DFT results

TaTiSi4 in F222, +4.5% uniaxial strain along [100] / PET-OMat-S (machine-learned potential) / mean atomic volume: 15 Å^3/atom
Zr2PbSrO6 in I-42m, +3% uniaxial strain along [100] / SevenNet-0 (machine-learned potential) / mean atomic volume: 15 Å^3/atom
Ba2F2ClI in P4mm, +1% uniaxial strain along [110] / PET-OMat-S (machine-learned potential) / mean atomic volume: 29 Å^3/atom
TiNbCSi in P4/mmm, at 1.5 GPa / PET-MAD-S 1.6 (machine-learned potential) / mean atomic volume: 14 Å^3/atom